The (101) surface of LuMg2O2(BO3) (Pbam) was studied in r²SCAN+rVV10, where its surface energy per unit area equals 1.40 J/m^2.
Within r2SCAN meta-GGA, Ti₃Si₅Sb (Pmmn) is found to have a density of 4.87 g/cc, a decomposition energy (negative if stable) of 11 meV/atom, an E_coh per atom of 4.97 eV per atom and a DOS(E_F) of 0.28 per eV per atom.
Within r2SCAN meta-GGA, MoPt₅Si (P4/mmm) is found to have a density of 16.93 g/cc, a decomposition energy (negative if stable) of 72 meV/atom, an E_coh per atom of 5.98 eV per atom and a DOS(E_F) of 0.57 per eV per atom.
Within HSE06 hybrid DFT, hafnium(IV) nitride (Imma) is found to have a computed minimum direct band gap of 2.06 eV and a computed SOC-corrected band gap of 1.89 eV. In experiments on Hf3N4 (cubic (c-Hf3N4), I-43d), the band gap is 1.8 eV.
CsAu5 (P6/mmm) was studied in r²SCAN with the RPA's correction, where its mean formation energy of a set of vacancies (RPA-corrected) equals 0.88 eV.
Mg₂HgZnO₄ (Pmn2₁) was studied in a learned potential, on a structure that the potential relaxed and DFT didn't, where its volume after relaxation with a machine-learning interatomic potential instead of DFT equals 12.88 Å^3/atom, its MLFF formation energy E_form of the MLFF-optimised structure without DFT re-optimisation equals -2.023 eV per atom and its energy relative to competing phases from a machine-learning potential, on a geometry optimized with the potential but not with DFT equals 103 meV/atom.
Within r2SCAN meta-GGA, Ca₃LaO₄ (Pm-3m) is found to have a K_0 of 120 GPa.
Ti₇Al₃B₂₀ (Pmmm) was studied in r2SCAN meta-GGA, where its mean atomic volume equals 8.4 Å^3/atom.
Within r2SCAN meta-GGA, DyNbO4 (I41/a) is found to have a clamped-ion dielectric permittivity ε(∞) of 4.45, a frequency of the lowest-lying optic mode at the zone centre of 106 cm^-1 and a frequency of the highest optical mode at the Γ point (LO–TO splitting included) of 828 cm^-1.
Cu₂Bi₃I₂ (R-3m) was studied in r²SCAN+rVV10, where its K_0 equals 31 GPa.
AlGeVO₅ (Pnma) was studied in r2SCAN meta-GGA, where its K_0 equals 160 GPa.
The (010) surface plane of Fe₂CoAl₈ (C2/m) was studied in r2SCAN meta-GGA, where its vacuum work function equals 4.54 eV.